Calculated properties

Calculations on a Sb atom (in C6H18ClSb2Si2; bonded to Cl and Sb, and to O of the surface) of the adsorbed product of the step O-SbCl2* + Sb(SiMe3)3 → O-SbCl(Sb(SiMe3)2)* + SiMe3Cl (earlier: SbCl3 binds at O-H and loses Cl as HCl) on α-cristobalite SiO2(101) surface with 4.9 single silanol groups per nm² (adsorbate coverage of 0.61 per nm²) with PBEsol ΔSCF on r2SCAN+rVV10 geometries (remark: its lab check passed, but had no case like this; its calibration, in a metal, may not carry over; the product may have lower forms; less sure, as electrons probably drifted into a level that the hole pulls down) yield a Sb 3d5/2 binding energy (referenced to the vacuum level of the adsorbate-free surface, calibrated to one measured line) of 535.43 eV.